Computed values

tetragonal Ti2CoH2 [I4/mmm]
functional: PBEsol
theoretical band gap: 0.00 eV

monoclinic AlIn3S4Se2 [Cm]
functional: HSE06
theoretical band gap: 2.75 eV

monoclinic calcium pyrotantalate [C2/m]
functional: GW (G0W0 from HSE06)
theoretical band gap: 7.10 eV

monoclinic Ti2S3Se [C2/m], in the unit cell of Zr2S3Se
functional: HISS
theoretical band gap: 1.51 eV

rhombohedral Al4NAs2P [R3m]
functional: LDA
theoretical band gap: 0.00 eV

orthorhombic ZrTiTa2Mo6 [Amm2], biaxially strained by -1% in the (001) plane
functional: HSE06
theoretical band gap: 0.00 eV

monoclinic Sc2CuAl3 [Cm], in the unit cell of Y2CuAl3
functional: r²SCAN+SOC
theoretical band gap: 0.00 eV

monoclinic iodine monobromide [P21/c], external pressure of 2 GPa
functional: HSE06+D3(BJ)
remark: doubtful: it relaxed to a cell whose proportions differ from the given one's by over 8%
theoretical band gap: 2.51 eV

orthorhombic BaZn3O4 [Cmmm]
functional: HSE06
theoretical band gap: 1.69 eV

hexagonal Ni2SnSb [P-6m2], biaxially strained by -1.2% in the (0001) plane
functional: HSE06
theoretical band gap: 0.00 eV

monoclinic K2CaCl4 [C2/m], +2% equibiaxial strain in (010), other strain components zero
functional: HSE06
theoretical band gap: 6.34 eV

Ti3TaIn2 [P4/mmm], at 10 GPa
functional: HISS+SOC
theoretical band gap: 0.00 eV